(111)-oriented CoSi2 with a bare surface ending in the atomic planes Si, Co, Si, surface Co atom (bonded to 7 Si, and to Si of the adsorbate; 0.5 Å below the adsorbate-free surface's top heavy atom) beside reacted SiH2Cl2 (split into ClH2Si (on Co and Si) and Cl (on Co and Si)), coverage 0.91 per nm² / r2SCAN on r2SCAN+rVV10 geometries (remark: other products may be lower) / initial-state Bader charge of Co (no core hole): -1.17 e / Co Bader charge (core-hole state, incl. hole charge): -0.86 e